| crystal | symmetry | theory | compression modulus [GPa] |
|---|---|---|---|
| Fe2WCSn | P4/mmm | hybrid DFT (HSE06) | 156 |